First-principles data

Crystal; System; Theory; Remark; Result
the reaction Ta(NH3)* → Ta(NH2)* + H* on N-terminated ε-TaN(10-11); -; harmonic transition-state theory on r2SCAN+rVV10//rev-vdW-DF2; "the same calculation in rev-vdW-DF2 missed its lab check on barriers; the barrier may be too low, as DFT didn't follow the whole path"; "log₁₀ of the forward rate constant k_f (s⁻¹) at 200 °C 10.5; log₁₀ of the forward rate constant k_f (s⁻¹) at 300 °C 10.8; log₁₀ of the forward rate constant k_f (s⁻¹) at 400 °C 11.0; log10 of the site-normalized backward rate constant in s⁻¹ at unit coverages, 300 °C -2.3"
reaction Al(acac)(CH3)* → Al(acac)* + CH3* on Mo(111); acac: acetylacetonate; harmonic transition-state theory on r2SCAN+rVV10//rev-vdW-DF2; the same calculation in rev-vdW-DF2 missed its lab check on barriers; "log₁₀ of the forward rate constant k_f (s⁻¹) at 200 °C 6.0; log₁₀ of the forward rate constant k_f (s⁻¹) at 300 °C 7.2; log₁₀ of the forward rate constant k_f (s⁻¹) at 400 °C 8.1; log10 of the site-normalized backward rate constant in s⁻¹ at unit coverages, 300 °C 8.1"
elementary step SiCl3F* + * → SiCl2F* + Cl* on tetragonal MoSi2(112) with Si termination; -; harmonic transition-state theory on RPBE//rev-vdW-DF2; the reactant is unbound in this method, so this means little; "log₁₀ of the forward rate constant k_f (s⁻¹) at 200 °C 4.1; log₁₀ of the forward rate constant k_f (s⁻¹) at 300 °C 5.5; log₁₀ of the forward rate constant k_f (s⁻¹) at 400 °C 6.5"
reaction Ti(NH2)CpCl* → Ti(NH2)(Cp)* + Cl* on N/Ti-terminated TiN(100); -; harmonic transition-state theory on RPBE//rev-vdW-DF2; -; "log₁₀ of the forward rate constant k_f (s⁻¹) at 200 °C 5.5; log₁₀ of the forward rate constant k_f (s⁻¹) at 300 °C 6.9; log₁₀ of the forward rate constant k_f (s⁻¹) at 400 °C 7.8; log10 of the site-normalized backward rate constant in s⁻¹ at unit coverages, 300 °C 10.6"
CH4(a) → CH3(a) + H(a) on the Ru(0001) facet; -; harmonic transition-state theory on RPBE//rev-vdW-DF2; the reactant is unbound in this method, so this means little; "log₁₀ of the forward rate constant k_f (s⁻¹) at 200 °C 2.2; log₁₀ of the forward rate constant k_f (s⁻¹) at 300 °C 3.8; log₁₀ of the forward rate constant k_f (s⁻¹) at 400 °C 4.9"
CHOH* fragmentation step giving CH* + OH* on an Pt(111) slab; -; harmonic transition-state theory on RPBE//rev-vdW-DF2; -; "log₁₀ of the forward rate constant k_f (s⁻¹) at 200 °C 0.7; log₁₀ of the forward rate constant k_f (s⁻¹) at 300 °C 2.9; log₁₀ of the forward rate constant k_f (s⁻¹) at 400 °C 4.4; log10 of the site-normalized backward rate constant in s⁻¹ at unit coverages, 300 °C 6.2"
CH3C(CH)O(a) → CH3C(C)O(a) + H(a) on the Co(0001) facet; -; harmonic transition-state theory on RPBE//rev-vdW-DF2; -; "log₁₀ of the forward rate constant k_f (s⁻¹) at 200 °C 8.1; log₁₀ of the forward rate constant k_f (s⁻¹) at 300 °C 9.1; log₁₀ of the forward rate constant k_f (s⁻¹) at 400 °C 9.9; log10 of the site-normalized backward rate constant in s⁻¹ at unit coverages, 300 °C 9.0"
CH3OH* → CH3* + OH* on Ru/Si-terminated RuSi(110) with the CsCl structure; -; harmonic transition-state theory on r2SCAN+rVV10//rev-vdW-DF2; the same calculation in rev-vdW-DF2 missed its lab check on barriers; "log₁₀ of the forward rate constant k_f (s⁻¹) at 200 °C -0.5; log₁₀ of the forward rate constant k_f (s⁻¹) at 300 °C 2.1; log₁₀ of the forward rate constant k_f (s⁻¹) at 400 °C 4.0; log10 of the site-normalized backward rate constant in s⁻¹ at unit coverages, 300 °C -2.0; log10 of the fraction of gas-phase collisions with the surface that lead to reaction at 300 °C -8.2"
the reaction Mo((CH3)3CN)2(N(CH3)2)2(NH)* + H* → Mo((CH3)3CN)2(N(CH3)2)(NH)* + HN(CH3)2* on Mo/N-terminated β-Mo2N(001); -; harmonic transition-state theory on RPBE//rev-vdW-DF2; -; "log10 of the forward rate coefficient in s⁻¹ per surface site at 200 °C, for unit coverages of the reactants -3.0; log10 of the forward rate coefficient in s⁻¹ per surface site at 300 °C, for unit coverages of the reactants -0.1; log10 of the forward rate coefficient in s⁻¹ per surface site at 400 °C, for unit coverages of the reactants 2.0"
the reaction SiCl3F* → SiCl3* + F* on Ni/Si-terminated NiSi(111); -; harmonic transition-state theory on rev-vdW-DF2; "this method missed its lab check on barriers; the path may rise further; only an estimate, as no saddle converged"; "log₁₀ of the forward rate constant k_f (s⁻¹) at 200 °C 1.6; log₁₀ of the forward rate constant k_f (s⁻¹) at 300 °C 3.5; log₁₀ of the forward rate constant k_f (s⁻¹) at 400 °C 4.8; log10 of the site-normalized backward rate constant in s⁻¹ at unit coverages, 300 °C -7.4; log10 of the fraction of gas-phase collisions with the surface that lead to reaction at 300 °C -9.6"
*CH3NH → *CH3N + *H on Mo5Si3(110) (Si-terminated); -; harmonic transition-state theory on RPBE//rev-vdW-DF2; -; "log₁₀ of the forward rate constant k_f (s⁻¹) at 200 °C -0.1; log₁₀ of the forward rate constant k_f (s⁻¹) at 300 °C 2.2; log₁₀ of the forward rate constant k_f (s⁻¹) at 400 °C 3.9; log10 of the site-normalized backward rate constant in s⁻¹ at unit coverages, 300 °C -0.5"
elementary step COOH* + * → CO* + OH* on tetragonal WSi2(112) with Si termination; -; harmonic transition-state theory on RPBE//rev-vdW-DF2; -; "log₁₀ of the forward rate constant k_f (s⁻¹) at 200 °C 7.7; log₁₀ of the forward rate constant k_f (s⁻¹) at 300 °C 8.9; log₁₀ of the forward rate constant k_f (s⁻¹) at 400 °C 9.7; log10 of the site-normalized backward rate constant in s⁻¹ at unit coverages, 300 °C -0.8"
dissociation step *CH2OH → *CH2 + *OH on the (110) facet of RhAl terminated by both Al and Rh; -; harmonic transition-state theory on RPBE//rev-vdW-DF2; -; "log₁₀ of the forward rate constant k_f (s⁻¹) at 200 °C 7.8; log₁₀ of the forward rate constant k_f (s⁻¹) at 300 °C 8.7; log₁₀ of the forward rate constant k_f (s⁻¹) at 400 °C 9.4; log10 of the site-normalized backward rate constant in s⁻¹ at unit coverages, 300 °C 5.8"
dissociation step *Hf(NH2)(HI)I2 → *Hf(NH2)I2 + *HI on the (100) facet of HfN terminated by both Hf and N; -; harmonic transition-state theory on r2SCAN+rVV10//rev-vdW-DF2; "the same calculation in rev-vdW-DF2 missed its lab check on barriers; the program warned about an electronic state; freeing the products takes more than this barrier; a reactant or product has no intact minimum"; "log₁₀ of the forward rate constant k_f (s⁻¹) at 200 °C 10.5; log₁₀ of the forward rate constant k_f (s⁻¹) at 300 °C 10.9; log₁₀ of the forward rate constant k_f (s⁻¹) at 400 °C 11.1"
Al(CH3)I(ads) → AlI(ads) + CH3(ads) on γ-TiAl(110) with Al termination; -; harmonic transition-state theory on rev-vdW-DF2; this method missed its lab check on barriers; "log₁₀ of the forward rate constant k_f (s⁻¹) at 200 °C 8.1; log₁₀ of the forward rate constant k_f (s⁻¹) at 300 °C 8.8; log₁₀ of the forward rate constant k_f (s⁻¹) at 400 °C 9.3; log10 of the site-normalized backward rate constant in s⁻¹ at unit coverages, 300 °C 11.3"
HCOOH(a) → CHOH(a) + O(a) on the Ir(111) facet; -; harmonic transition-state theory on RPBE//rev-vdW-DF2; -; "log₁₀ of the forward rate constant k_f (s⁻¹) at 200 °C -0.1; log₁₀ of the forward rate constant k_f (s⁻¹) at 300 °C 2.0; log₁₀ of the forward rate constant k_f (s⁻¹) at 400 °C 3.5; log10 of the site-normalized backward rate constant in s⁻¹ at unit coverages, 300 °C 4.9; log10 of the fraction of gas-phase collisions with the surface that lead to reaction at 300 °C -14.5"
the reaction cyclo[CH(SiI2)CHCHCHCH]* → cyclo[CH(SiI)CHCHCHCH]* + I* on Si-terminated TiSi(210) (axes b < c < a); -; harmonic transition-state theory on optB88-vdW//rev-vdW-DF2; the same calculation in rev-vdW-DF2 missed its lab check on barriers; "log₁₀ of the forward rate constant k_f (s⁻¹) at 200 °C 12.3; log₁₀ of the forward rate constant k_f (s⁻¹) at 300 °C 12.3; log₁₀ of the forward rate constant k_f (s⁻¹) at 400 °C 12.3; log10 of the site-normalized backward rate constant in s⁻¹ at unit coverages, 300 °C 11.1"
the reaction CH3CC* → CH3* + C2* on Al-terminated RuAl(100); -; harmonic transition-state theory on rev-vdW-DF2; this method missed its lab check on barriers; "log₁₀ of the forward rate constant k_f (s⁻¹) at 200 °C 1.7; log₁₀ of the forward rate constant k_f (s⁻¹) at 300 °C 3.6; log₁₀ of the forward rate constant k_f (s⁻¹) at 400 °C 5.0; log10 of the site-normalized backward rate constant in s⁻¹ at unit coverages, 300 °C 4.3"
surface reaction C2H2* → CHC* + H* on the Si-terminated MnP-type RhSi(011) surface (axes b < a < c); -; harmonic transition-state theory on rev-vdW-DF2; this method missed its lab check on barriers; "log₁₀ of the forward rate constant k_f (s⁻¹) at 200 °C 1.0; log₁₀ of the forward rate constant k_f (s⁻¹) at 300 °C 3.2; log₁₀ of the forward rate constant k_f (s⁻¹) at 400 °C 4.7; log10 of the site-normalized backward rate constant in s⁻¹ at unit coverages, 300 °C 8.4; log10 of the fraction of gas-phase collisions with the surface that lead to reaction at 300 °C 0.0"
*CHCHO + *O → *CHCO + *OH on Rh(211); -; harmonic transition-state theory on optB88-vdW//rev-vdW-DF2; the same calculation in rev-vdW-DF2 missed its lab check on barriers; "log10 of the forward rate coefficient in s⁻¹ per surface site at 200 °C, for unit coverages of the reactants -1.9; log10 of the forward rate coefficient in s⁻¹ per surface site at 300 °C, for unit coverages of the reactants 0.7; log10 of the forward rate coefficient in s⁻¹ per surface site at 400 °C, for unit coverages of the reactants 2.5; log10 of the site-normalized backward rate constant in s⁻¹ at unit coverages, 300 °C -4.8"
*HN(CH3)2 → *N(CH3)2 + *H on Al3Ti(110) (Al-terminated); -; harmonic transition-state theory on r2SCAN+rVV10//rev-vdW-DF2; the same calculation in rev-vdW-DF2 missed its lab check on barriers; "log₁₀ of the forward rate constant k_f (s⁻¹) at 200 °C 2.0; log₁₀ of the forward rate constant k_f (s⁻¹) at 300 °C 4.0; log₁₀ of the forward rate constant k_f (s⁻¹) at 400 °C 5.4; log10 of the site-normalized backward rate constant in s⁻¹ at unit coverages, 300 °C 2.3; log10 of the fraction of gas-phase collisions with the surface that lead to reaction at 300 °C -2.7"
CNH(a) → NH(a) + C(a), CoSi2(111), Si termination; -; harmonic transition-state theory on rev-vdW-DF2; "this method missed its lab check on barriers; the surface itself rearranges"; "log₁₀ of the forward rate constant k_f (s⁻¹) at 200 °C -5.7; log₁₀ of the forward rate constant k_f (s⁻¹) at 300 °C -2.8; log₁₀ of the forward rate constant k_f (s⁻¹) at 400 °C -0.8; log10 of the site-normalized backward rate constant in s⁻¹ at unit coverages, 300 °C 8.0"
Al(CH3)3Cl(a) + WCl4(a) → Al(CH3)2Cl(a) + W(CH3)Cl4(a) on a W(110) surface; -; harmonic transition-state theory on rev-vdW-DF2; "this method missed its lab check on barriers; a bond is so stretched that an adsorbate may be little more than its pieces; the barrier may be far too high, as the path may not begin at the reactant's lowest pose; the path may not begin at the reactant's pose; only an estimate, as no saddle converged"; "log10 of the forward rate coefficient in s⁻¹ per surface site at 200 °C, for unit coverages of the reactants -4.7; log10 of the forward rate coefficient in s⁻¹ per surface site at 300 °C, for unit coverages of the reactants -1.4; log10 of the forward rate coefficient in s⁻¹ per surface site at 400 °C, for unit coverages of the reactants 0.9"
CNH* decomposition to NH* and C* over Si/Ti-terminated TiSi2(131) (C54 phase, a < b < c); -; harmonic transition-state theory on RPBE//rev-vdW-DF2; -; "log₁₀ of the forward rate constant k_f (s⁻¹) at 200 °C 0.4; log₁₀ of the forward rate constant k_f (s⁻¹) at 300 °C 2.7; log₁₀ of the forward rate constant k_f (s⁻¹) at 400 °C 4.3"
surface reaction Al(N(CH3)2)[MeC(NMe)2]* → Al(N(CH3)2)* + MeC(NMe)2* on NiAl(110) terminated by Al and Ni; Me-amd: N,N'-dimethylacetamidinate; harmonic transition-state theory on RPBE//rev-vdW-DF2; "the saddle has no imaginary mode on a rigid slab; DFT didn't follow the whole path"; "log₁₀ of the forward rate constant k_f (s⁻¹) at 200 °C -1.9; log₁₀ of the forward rate constant k_f (s⁻¹) at 300 °C 0.4; log₁₀ of the forward rate constant k_f (s⁻¹) at 400 °C 2.1; log10 of the site-normalized backward rate constant in s⁻¹ at unit coverages, 300 °C 7.0"
H2O2(a) → OOH(a) + H(a) on the Cu(111) facet; -; harmonic transition-state theory on rev-vdW-DF2; "this method missed its lab check on barriers; a lower path, on which other bonds change too, may exist"; "log₁₀ of the forward rate constant k_f (s⁻¹) at 200 °C 4.5; log₁₀ of the forward rate constant k_f (s⁻¹) at 300 °C 5.8; log₁₀ of the forward rate constant k_f (s⁻¹) at 400 °C 6.7; log10 of the site-normalized backward rate constant in s⁻¹ at unit coverages, 300 °C 5.5; log10 of the fraction of gas-phase collisions with the surface that lead to reaction at 300 °C -6.2"
*Al(C2H5)2 + *ScI3 → *Al(C2H5)2I + *ScI2 on the mixed Al/Sc-terminated Al3Sc(111) surface; -; harmonic transition-state theory on optB88-vdW//rev-vdW-DF2; "the same calculation in rev-vdW-DF2 missed its lab check on barriers; a lower path, on which other bonds change too, may exist"; "log10 of the forward rate coefficient in s⁻¹ per surface site at 200 °C, for unit coverages of the reactants -0.6; log10 of the forward rate coefficient in s⁻¹ per surface site at 300 °C, for unit coverages of the reactants 1.6; log10 of the forward rate coefficient in s⁻¹ per surface site at 400 °C, for unit coverages of the reactants 3.2"
the reaction CH2CNCH2* → CH2CN* + CH2* on Si-terminated IrSi(011) (axes b < a < c); -; harmonic transition-state theory on rev-vdW-DF2; this method missed its lab check on barriers; "log₁₀ of the forward rate constant k_f (s⁻¹) at 200 °C 4.5; log₁₀ of the forward rate constant k_f (s⁻¹) at 300 °C 6.1; log₁₀ of the forward rate constant k_f (s⁻¹) at 400 °C 7.3; log10 of the site-normalized backward rate constant in s⁻¹ at unit coverages, 300 °C 2.5"
reaction cyclo[CH2CHCHCHCHCH]* → C6H6* + H* on Si-terminated Mo3Si(110); -; harmonic transition-state theory on optB88-vdW//rev-vdW-DF2; the same calculation in rev-vdW-DF2 missed its lab check on barriers; "log₁₀ of the forward rate constant k_f (s⁻¹) at 200 °C 5.2; log₁₀ of the forward rate constant k_f (s⁻¹) at 300 °C 6.9; log₁₀ of the forward rate constant k_f (s⁻¹) at 400 °C 8.1; log10 of the site-normalized backward rate constant in s⁻¹ at unit coverages, 300 °C 6.2"
*SiF2I2 → *SiFI2 + *F on NiSi2(111) (Si-terminated); -; harmonic transition-state theory on rev-vdW-DF2; "this method missed its lab check on barriers; only an estimate, as no saddle converged"; "log₁₀ of the forward rate constant k_f (s⁻¹) at 200 °C 8.3; log₁₀ of the forward rate constant k_f (s⁻¹) at 300 °C 9.1; log₁₀ of the forward rate constant k_f (s⁻¹) at 400 °C 9.6; log10 of the site-normalized backward rate constant in s⁻¹ at unit coverages, 300 °C 1.2; log10 of the fraction of gas-phase collisions with the surface that lead to reaction at 300 °C -4.1"